Simulation summary

Formula  Symmetry  System  Functional  Remark  Result
H2O* + Cl* → HCl* + OH* reaction on η2-phase CuAl(001) (Al/Cu-terminated, b < c < a)  -  -  rev-vdW-DF2  not checked against measurements  energy of reaction with all species adsorbed separately 0.77 eV
loss of one H atom from adsorbed CH3CH2CH2 to the Si/Ti-terminated Ti5Si3(0001) surface, leaving CH3CHCH2* and H*  -  -  r2SCAN+rVV10//rev-vdW-DF2  the same calculation in rev-vdW-DF2 missed its lab check; run without spin, with rev-vdW-DF2's change with spin added; the program warned about an electronic state  Ea from the adsorbed reactant 0.91 eV
Al(CH3CH(CH2)CH3)2(N,N'-dimethylacetamidinate) adsorbed on IrAl(110) with mixed Al–Ir termination  -  Me-amd: N,N'-dimethylacetamidinate  detailed balance with unit sticking on rev-vdW-DF2  this method missed its lab check on binding energies  log10 k_des (s⁻¹) at 200 °C -2.9; log10 k_des (s⁻¹) at 300 °C 1.3
gaseous Ni(dmamp)  -  name: (1-dimethylamino-2-methyl-2-propoxo)nickel  G0W0@ωB97X-D3(BJ)//ωB97X-D3(BJ)  not checked against measurements  EB of occupied level 19 (numbered from the HOMO, degenerate levels grouped) 12.1 eV; EB of occupied level 20 (numbered from the HOMO, degenerate levels grouped) 12.6 eV; EB of occupied level 21 (numbered from the HOMO, degenerate levels grouped) 12.7 eV; EB of occupied level 22 (numbered from the HOMO, degenerate levels grouped) 13.4 eV; EB of occupied level 23 (numbered from the HOMO, degenerate levels grouped) 13.7 eV; EB of occupied level 24 (numbered from the HOMO, degenerate levels grouped) 14.0 eV
gaseous SbCl2Br  -  name: bromodichloroantimony  G0W0@ωB97X-D3(BJ)//ωB97X-D3(BJ)  not checked against measurements  EB of occupied level 8 (numbered from the HOMO, degenerate levels grouped) 18.4 eV; EB of occupied level 9 (numbered from the HOMO, degenerate levels grouped) 24.4 eV; EB of occupied level 10 (numbered from the HOMO, degenerate levels grouped) 25.1 eV; EB of occupied level 11 (numbered from the HOMO, degenerate levels grouped) 25.9 eV
a shorted capacitor of wurtzite Al0.67Sc0.33N (0001) between Mo(110) electrodes  -  8 cation planes thick, ordered alloy with zigzag chains of the rarer cation, bcc Mo strained to fit the film, abrupt single-domain model, with Nb in place of the metal of the electrode's first plane at its top interface, polarized away from the top interface  PBEsol on r2SCAN+rVV10 geometries  not checked against measurements  through-thickness electric field in the film (positive along P, negative against it) 4.0 MV/cm
ordered Hf0.5Zr0.5O2  Cmmm, No. 65  Li-on-Zr substitution  r2SCAN with HSE06 band edges + a polaron self-interaction correction  such peaks were too low in GaN  vertical emission energy for radiative electron capture by the -2 state 2.55 eV
aqueous conversion of [WO2(C3H4O3)(OH)(H2O)]⁻ (distorted octahedral, singlet, ligand bound by 1 alcohol O and 1 carboxyl O) to [WO2(C3H4O3)(OH)]⁻ (trigonal bipyramidal, singlet, ligand bound by 1 alcohol O and 1 carboxyl O)  -  balanced by liquid water; ligand, in any protonation state: L-lactate  ωB97M-V/SMD//B3LYP-D4 with no outer waters  not checked against measurements  standard Gibbs energy difference (products − reactants) at 25 °C 2.3 kJ/mol
zinc-blende Si0.5Ge0.5  -  Ni-on-Si substitution, an ordered alloy, in its lowest form at each charge  HSE06  the spin is unsure; not checked against measurements  formation enthalpy change ΔHf of the defect (q = -1, EF = E_VBM) at -1.5% hydrostatic volumetric strain -34 meV; formation enthalpy change ΔHf of the defect (q = -1, EF = E_VBM) at +1.5% hydrostatic volumetric strain 27 meV; ΔEf at -2% biaxial strain in the (001) plane, lowest-energy defect orientation, q = -1, EF = E_VBM -324 meV; ΔEf at +2% biaxial strain in the (001) plane, lowest-energy defect orientation, q = -1, EF = E_VBM -355 meV; E_form(ε = -1%) − E_form(ε = 0), uniaxial σ ∥ [110], q = -1, EF = EV, lowest-energy orientation -135 meV; E_form(ε = +1%) − E_form(ε = 0), uniaxial σ ∥ [110], q = -1, EF = EV, lowest-energy orientation -117 meV
amorphous TeO2  -  reaction Te-O + NH3 → Te-NH2 + H-O of one molecule with one Te-O bond, at one 1.95 Å bond picked for a low transition state, with the attacked Te bonded to 4 O, and the leaving O to 2 Te at an angle of 134° to the bond, before the molecule comes  r2SCAN+rVV10  a learned potential made the glass  Bader effective charge of the Te being attacked 2.31 e; QTAIM charge of the leaving O atom -1.13 e
NiAl  Pm-3m, No. 221  vanadium atoms randomly occupying aluminum lattice sites, 11.8 per 100 lattice sites, or 24% of the Al sites, begun with parallel moments, atoms at rest, averaged over directions, two spin channels in parallel  r2SCAN + Kubo-Greenwood on PBEsol geometries  spin mixing could raise it; this functional tends to overestimate metals' moments  ρ0 103 μΩ cm; concentration-normalised residual resistivity of the defects 8.7 μΩ cm per % of sites
Ta adatom on free-standing monolayer 2H-MoS2  -  -  r2SCAN+rVV10 + spin-orbit coupling  the adatom has sunk in, nearly as a split interstitial; the same atoms are lower as another defect; such values missed their lab check  (0/−1) defect level above the top of the valence band 1.77 eV; (0/−1) defect level below the bottom of the conduction band -0.04 eV; ε(0/-1) − E_vac -4.35 eV
Co  P6_3/mmc, No. 194  (0001) cleavage through a layer of substitutional Hf on Co sites, 4.78 Hf per nm² or 1 per 4 primitive cells of the plane, neutral cell, cut between atomic planes 1.98 Å apart  RPBE on rescaled PBEsol geometries  the same calculation in PBEsol missed its lab check  change in relaxed work of separation per Hf atom (bulk-to-surface segregation energy, negative if embrittling) -0.66 eV; relative change in relaxed work of separation with respect to the pure crystal -12.6 %
gaseous Mn(NH2)(CO)3⁺  -  sextet, cation of: amidotricarbonylmanganese  ωB97X-D3(BJ)  a ground state's spin is unsure  Hirshfeld charge on Mn 0.44 e; Hirshfeld partial charge on the amido ligand -0.14 e; lowest Hirshfeld charge on any carbonyl ligand 0.22 e; highest sum of the C and O Hirshfeld charges within one carbonyl ligand 0.24 e; Hirshfeld ρs(Mn) 4.46; Hirshfeld spin population ρs(amido) 0.27
N vacancy with added H near the interface of Si3N4 on the polar faces of GaN  -  1.5 Å into the amorphous Si3N4 from interface 1, the Ga face, (0001), of GaN against Si3N4  r2SCAN  one site in one model; shallow levels aren't counted; the passivant doesn't stay bonded at the defect; the defect moves or rebonds away from this site  thermodynamically stable charge state for EF at the GaN valence band maximum 2 e; thermodynamically stable charge state at EF = E_CBM in GaN 0.00 e
amorphous In-Ga-Zn oxide (In:Ga:Zn = 4:1:1)  -  O atom (bonded to 3 In and 1 Ga; 3.37 Å from the defect) at an O vacancy holding one H (charge +1; as H on metal; the missing O was bonded to 4 In; nearest metals In at 2.1 Å, In at 2.3 Å, In at 2.5 Å, In at 2.6 Å and Ga at 3.3 Å)  HSE06 on r2SCAN geometries  such values missed their lab check; a learned potential made the glass  C_Q(¹⁷O) -2.70 MHz
4H-SiC  P63mc  P on C's site next to Ti on Si's site, 4H polytype, charge 0, spin 1/2, on the quasi-cubic site of C and the quasi-cubic site of Si, about Cs symmetry, nucleus: C with 4 Si at 1.87 to 1.89 Å, 4.04 Å from the atom with the most spin, mean of 2 alike  r2SCAN on HSE06 geometries  not fully relaxed; in a test radical the isotropic part was over 25% off the all-electron value  ¹³C isotropic hyperfine parameter a_iso 20.8 MHz; b(¹³C) (where A∥ = a + 2b) 1.02 MHz
MoSi2  I4/mmm, No. 139  interstitial B atom  RPBE  not checked against measurements; may not be converged with the cell's size  relative formation energy of B (most stable site = 0) under extreme Si-rich conditions, at which a native defect forms at no energy cost 0.55 eV
zinc-blende GaAs  F-43m, No. 216  pair made of a Si-on-Ga substitution and an interstitial H atom, charge +1, spin 1/2, about C3v symmetry, nucleus: Ga with 4 As at 2.43 to 2.45 Å, 2.43 Å from the atom with the most spin, mean of 3 alike  PBEsol on HSE06 geometries  this charge is never the stable one  spin density integrated over the atom's Voronoi cell 0.008 electrons
amorphous In-Ga-Zn-O (In:Ga:Zn = 1:1:4)  -  O atom (bonded to 4 Zn; 2.76 Å from the defect) at an O vacancy holding two H (charge 0; as two H on metals; the missing O was bonded to 1 In, 1 Ga and 2 Zn; nearest metals Ga at 1.8 Å, Zn at 2.1 Å, In at 2.4 Å, Zn at 2.6 Å and Ga at 3.3 Å)  LAK on r2SCAN geometries  such values missed their lab check; a learned potential made the glass  C_Q(¹⁷O) 1.36 MHz
N on Si's site near the interface of HfO2 on Si(001)  -  2.1 Å into the Si from interface 1, the upper (001) face of Si against HfO2  r2SCAN  one site in one model; includes a wider rearrangement of the stack; its depth differs with its charge; the same calculation in HSE06 missed its lab check  thermodynamic transition level ε(+1/0) relative to the Si valence band maximum 0.10 eV
α-cristobalite SiO2(101) surface with 2.4 OSi(CH3)3 and 2.4 OH groups per nm²  -  F atom (in C5H2F6O2; bonded to C; one of 6 alike) of reacted hexafluoroacetylacetone (enol) (turned into C6H5F6O2 (with CH3 from the slab, on Si)), coverage 0.61 per nm²  HSE06 ΔSCF on r2SCAN+rVV10 geometries  not checked against measurements; one of several forms of this termination; other products may be lower  F 1s binding energy shift with respect to F bonded to C in Hhfac vapor, average of 6 like atoms -1.49 eV
WSi2  I4/mmm, No. 139  Ga dissolved, rich limits set by the pure elements or spontaneous vacancies, ignoring other compounds  r2SCAN  not checked against measurements; may not be converged with the cell's size; a lower, disordered structure isn't counted; this route is in doubt  equilibrium interstitial diffusion activation energy Q in the W-rich limit, measured from its lowest-energy site 6.92 eV; equilibrium interstitial diffusion activation energy Q in the Si-rich limit, measured from its lowest-energy site 6.46 eV
Hf–O bond cleavage in Hf(OH)3-OHf(OH)3 (a cluster model of HfO2) by H3PO4 in aqueous solution  -  no further explicit waters, etchant at 1 mol/L, a path on which the metal first binds the new group  PBE0-D3(BJ)/SMD//B3LYP-D4  this method missed its lab check; the change with temperature is unreliable; the metal has fewer neighbors than in many solids, so may react far more easily than its film; the metal may hold too few waters; ωB97M-V's barriers on metals are below measured ones; forms with a further bridge, which can be much lower, were left out  base-10 logarithm of the per-bond Eyring rate in s⁻¹ at 80 °C and an etchant concentration of 1 mol L⁻¹ 3.8; base-10 logarithm of the per-bond Eyring rate in s⁻¹ at 160 °C and an etchant concentration of 1 mol L⁻¹ 5.4
tetragonal HfO2:Ti (P42/nmc, Ti at 12.5% of cations)  -  clamped to the polar phase's (111) plane at 0% biaxial strain, in its own lowest orientation, one quasi-random Hf28Ti4O64 cell  HSE06 on r2SCAN+rVV10 geometries  not checked against measurements; the tetragonal cell is distorted, and is tetragonal only on average  highest occupied state relative to that of the polar Pca2_1 film (anion alignment) -0.13 eV; conduction band minimum relative to that of the polar Pca21 film (aligned at the anions) 0.25 eV
pristine Al(111)  -  ordered monolayer of C6H6O (R-OH → RO* + ½ H2, R = phenyl), 4.15 molecules per nm², 2 per cell  BEEF-vdW on rev-vdW-DF2 geometries  not checked against measurements  work function of the bare surface 4.27 eV
gaseous TeH(NHtBu)⁺  -  doublet, cation of: (tert-butylamido)hydridotellurium  ωB97X-D3(BJ)  the ion is at best metastable  Hirshfeld charge on Te 0.58 e; q_Hirshfeld(terminal H on central Te) 0.06 e; Hirshfeld charge on the t-butylamido ligand 0.37 e; Hirshfeld ρs(Te) 0.53; Hirshfeld spin density on the terminal H of the central Te atom 0.01; Hirshfeld spin population on the t-BuNH ligand 0.46
initially clean Mo(100) surface with F at a coverage of 15.2 × 10¹⁴ cm⁻²  -  recoil ejection of F from the surface, kick along the outward normal to the F atom, which has 2 F-Mo bonds to the surface and is outermost, 0.79 nm² cell at 0 K, one trajectory after a recoil of 4.841 eV  r2SCAN molecular dynamics  -  max. F restoring force 3.14 eV/Å; vertical distance risen by F at the point of strongest force 0.62 Å; polar angle of the outgoing velocity as the F comes free 4 degrees; in-plane kinetic energy of F on leaving the surface 0.00 eV; kinetic energy of the substrate when F clears the surface 0.14 eV; Δr_max of the slab atoms as the ejected F comes clear 0.20 Å
GaN(10-10) surface with each top-layer Ga capped by one NH2 and each top-layer N by one H  -  band of the antisymmetric N-H stretch of weakly hydrogen-bonded NH2 bonded to Ga (one mode per cell) at the reacting site after the step N-H* + HfCl4 → N-HfCl3* + HCl, 1.0 nm² cell  PBEsol  the product may have lower forms  harmonic frequency 3428 cm-1
amorphous In-Ga oxide (In:Ga = 3:1)  -  O atom (bonded to 2 In and 1 Ga; 3.94 Å from the defect) at interstitial H (charge +1; as a hydroxyl; nearest metals Ga at 2.4 Å, In at 2.6 Å, In at 2.7 Å, In at 2.9 Å and In at 3.1 Å)  LAK on r2SCAN geometries  such values missed their lab check; a learned potential made the glass  C_Q(¹⁷O) 3.44 MHz
amorphous In-Ga-Zn-O (In:Ga:Zn = 2:3:1)  -  O atom (bonded to 3 In and 1 Zn at 2.13 to 2.23 Å), defect-free, quenched sample 5  r2SCAN with semicore states  such values missed their lab check; a learned potential made the glass  C_Q(¹⁷O) 2.67 MHz
vacant O site with H introduced at the defect near the boundary between Si4O5N2 and (001)-oriented Si  -  4.7 Å into the amorphous Si4O5N2 from interface 1  HSE06  one site in one model; the passivant doesn't stay bonded at the defect; the defect moves or rebonds away from this site; its rebonding leaves an atom further out short of a bond; its depth differs with its charge; this method missed its lab check  isotropic HFCC (29Si) of the atom with the largest spin population, charge state +2 -1056.4 MHz